zircon-type HfO4Si, defect pair of a B substitutional on Si and Si on the Hf site, ground-state configuration in each charge state
functional: hybrid DFT (HSE06)
remark: not checked against measurements
relaxation volume ΔV_rel of the -1 charge state, Fermi energy at the valence band edge: -13.9 Å^3
defect relaxation volume in charge state -1 at EF = E_CBM: -17.8 Å^3
rate of change of the formation energy with equibiaxial tensile strain in (001), charge -1, Fermi level at the top of the valence band: 389 meV/%
minimum ∂E_form/∂ε over orientations, uniaxial tension along [100] with lateral relaxation, charge state -1, Fermi level at Ev: 126 meV/%
max. dE_f/dε over orientations (uniaxial stress ∥ [100], tensile ε > 0, q = -1, EF = E_VBM): 244 meV/%

wurtzite GaN [P63mc], Ir on Ga's site, in its lowest form at each charge
functional: DD-r2SCAN
remark: not checked against measurements
relaxation volume ΔV_rel of the +1 charge state, Fermi energy at the valence band edge: 4.1 Å^3
defect relaxation volume in charge state +1 at EF = E_CBM: 10.1 Å^3
rate of change of the formation energy with equibiaxial tensile strain in (001), charge +1, Fermi level at the top of the valence band: -165 meV/%
minimum ∂E_form/∂ε over orientations, uniaxial tension along [100] with lateral relaxation, charge state +1, Fermi level at Ev: -67 meV/%
max. dE_f/dε over orientations (uniaxial stress ∥ [100], tensile ε > 0, q = +1, EF = E_VBM): -33 meV/%

monoclinic HfO2, defect pair of a F substitutional on O and a Sc substitutional on Hf, ground-state configuration in each charge state
functional: hybrid DFT (HSE06)
remark: not checked against measurements
relaxation volume ΔV_rel of the -1 charge state, Fermi energy at the valence band edge: 2.3 Å^3
defect relaxation volume in charge state -1 at EF = E_CBM: 2.3 Å^3

AsGa, defect pair of a Mg substitutional on Ga and a vacancy on the As sublattice, ground-state configuration in each charge state
functional: hybrid DFT (HSE06)
remark: the spin is unsure
relaxation volume ΔV_rel of the -2 charge state, Fermi energy at the valence band edge: -19.6 Å^3
defect relaxation volume in charge state -2 at EF = E_CBM: -57.1 Å^3
lower bound over defect orientations of the formation energy change per unit tensile biaxial strain in the (001) plane, charge -2, Fermi level at VBM: 34 meV/%
(dE_f/dε_∥)_max over orientations, (001) biaxial strain, tension positive, q = -2, EF = E_VBM: 236 meV/%
minimum ∂E_form/∂ε over orientations, uniaxial tension along [110] with lateral relaxation, charge state -2, Fermi level at Ev: -13 meV/%
max. dE_f/dε over orientations (uniaxial stress ∥ [110], tensile ε > 0, q = -2, EF = E_VBM): 138 meV/%

rhombohedral perovskite AlLaO3, defect pair of a N substitutional on O and a vacancy on the O sublattice, ground-state configuration in each charge state
functional: DFT (r2SCAN)
remark: rough, as the host's stress is far from linear; not checked against measurements
relaxation volume ΔV_rel of the -1 charge state, Fermi energy at the valence band edge: 1.4 Å^3
defect relaxation volume in charge state -1 at EF = E_CBM: 2.3 Å^3
rate of change of the formation energy with equibiaxial tensile strain in (001), charge -1, Fermi level at the top of the valence band: -1 meV/%
minimum ∂E_form/∂ε over orientations, uniaxial tension along [100] with lateral relaxation, charge state -1, Fermi level at Ev: -74 meV/%
max. dE_f/dε over orientations (uniaxial stress ∥ [100], tensile ε > 0, q = -1, EF = E_VBM): 44 meV/%

low quartz (O2Si), Au substitutional on Si, ground-state configuration in each charge state
functional: hybrid DFT (HSE06)
remark: not checked against measurements
relaxation volume ΔV_rel of the +1 charge state, Fermi energy at the valence band edge: 16.5 Å^3
defect relaxation volume in charge state +1 at EF = E_CBM: 33.3 Å^3

TeZn, Cu substitutional on Zn, ground-state configuration in each charge state
functional: DD-r2SCAN
remark: not checked against measurements
relaxation volume ΔV_rel of the 0 charge state: -6.7 Å^3
min. slope of formation energy vs. (001) biaxial tensile strain across orientational variants of the defect, charge 0: -25 meV/%
maximum dE_f/dε over defect orientations for biaxial tensile strain in the (001) plane, charge state 0: 42 meV/%
lowest slope of formation energy vs. tensile strain among defect orientations, uniaxial stress along [110], charge 0: -13 meV/%
dE_f/dε for uniaxial stress ∥ [110] (ε > 0 in tension, q = 0, max. over orientations): 21 meV/%

HfZrO4 [Pc], C on O's site next to Sr on Hf's site, an ordered alloy, in its lowest form at each charge
functional: DD-r2SCAN
remark: not checked against measurements
relaxation volume ΔV_rel of the 0 charge state: 18.0 Å^3
formation energy sensitivity to equibiaxial tensile strain in the (001) plane for the defect with charge 0, ∂E_form/∂ε: -393 meV/%
strain derivative of the defect formation energy under uniaxial tension along [100], charge state 0: -30 meV/%

alpha-Al2O3 [R-3c, No. 167], defect pair of a N substitutional on O and a Zr substitutional on Al, ground-state configuration in each charge state
functional: hybrid DFT (HSE06)
remark: not checked against measurements
relaxation volume ΔV_rel of the 0 charge state: 12.2 Å^3
formation energy sensitivity to equibiaxial tensile strain in the (001) plane for the defect with charge 0, ∂E_form/∂ε: -342 meV/%
lowest slope of formation energy vs. tensile strain among defect orientations, uniaxial stress along [100], charge 0: -123 meV/%
dE_f/dε for uniaxial stress ∥ [100] (ε > 0 in tension, q = 0, max. over orientations): -114 meV/%

AlCTa2 [P6_3/mmc, No. 194], Cl_i diffusion, rate-limiting saddle for diffusion confined to the (001) plane, Cl bonded to 3 Al, 3 Ta and 1 C, with host Al atoms pushed off their ideal sites
functional: DFT (r2SCAN)
remark: rough, from a coarse k-mesh
Ω_rel: 14.3 Å^3

Ge, divacancy, ground-state configuration in each charge state
functional: HSEsol
remark: the spin is unsure
relaxation volume ΔV_rel of the -3 charge state, Fermi energy at the valence band edge: -30.7 Å^3
defect relaxation volume in charge state -3 at EF = E_CBM: -54.2 Å^3
lower bound over defect orientations of the formation energy change per unit tensile biaxial strain in the (001) plane, charge -3, Fermi level at VBM: 170 meV/%
(dE_f/dε_∥)_max over orientations, (001) biaxial strain, tension positive, q = -3, EF = E_VBM: 227 meV/%
minimum ∂E_form/∂ε over orientations, uniaxial tension along [110] with lateral relaxation, charge state -3, Fermi level at Ev: 61 meV/%
max. dE_f/dε over orientations (uniaxial stress ∥ [110], tensile ε > 0, q = -3, EF = E_VBM): 160 meV/%

Si2Ti [Cmcm, No. 63], defect pair of a C interstitial defect and a vacancy on the Ti sublattice, in a hole beside the vacant site
functional: DFT (r2SCAN)
point-defect relaxation volume from a 216-site supercell calculation: 5.0 Å^3
minimum interatomic distance between the defect atom and Si: 1.88 Å
distance from the C defect atom to the center of the vacant site: 2.83 Å
Bader charge of the C defect atom: -2.60 e

InP, defect pair of a Mg substitutional on In and a N substitutional on P, ground-state configuration in each charge state
functional: DFT (r2SCAN)
relaxation volume ΔV_rel of the -1 charge state, Fermi energy at the valence band edge: -29.8 Å^3
defect relaxation volume in charge state -1 at EF = E_CBM: -43.5 Å^3
rate of change of the formation energy with equibiaxial tensile strain in (001), charge -1, Fermi level at the top of the valence band: 115 meV/%
minimum ∂E_form/∂ε over orientations, uniaxial tension along [110] with lateral relaxation, charge state -1, Fermi level at Ev: 56 meV/%
max. dE_f/dε over orientations (uniaxial stress ∥ [110], tensile ε > 0, q = -1, EF = E_VBM): 59 meV/%

4H-CSi, defect pair of a P substitutional on C and a Ti substitutional on Si, ground-state configuration in each charge state
functional: DFT (r2SCAN)
remark: not checked against measurements
relaxation volume ΔV_rel of the 0 charge state: 16.8 Å^3
formation energy sensitivity to equibiaxial tensile strain in the (001) plane for the defect with charge 0, ∂E_form/∂ε: -559 meV/%
lowest slope of formation energy vs. tensile strain among defect orientations, uniaxial stress along [100], charge 0: -226 meV/%
dE_f/dε for uniaxial stress ∥ [100] (ε > 0 in tension, q = 0, max. over orientations): -218 meV/%

Si, defect pair of substitutional C and a Co interstitial defect, ground-state configuration in each charge state
functional: DFT (r2SCAN)
remark: the pair may not be bound
relaxation volume ΔV_rel of the +1 charge state, Fermi energy at the valence band edge: -20.8 Å^3
defect relaxation volume in charge state +1 at EF = E_CBM: -23.6 Å^3
lower bound over defect orientations of the formation energy change per unit tensile biaxial strain in the (001) plane, charge +1, Fermi level at VBM: 150 meV/%
(dE_f/dε_∥)_max over orientations, (001) biaxial strain, tension positive, q = +1, EF = E_VBM: 177 meV/%
minimum ∂E_form/∂ε over orientations, uniaxial tension along [110] with lateral relaxation, charge state +1, Fermi level at Ev: 70 meV/%
max. dE_f/dε over orientations (uniaxial stress ∥ [110], tensile ε > 0, q = +1, EF = E_VBM): 85 meV/%

fluorite CaF2, defect pair of a La substitutional on Ca and a vacancy on the Ca sublattice, ground-state configuration in each charge state
functional: HSEsol
remark: not checked against measurements
relaxation volume ΔV_rel of the 0 charge state: 15.2 Å^3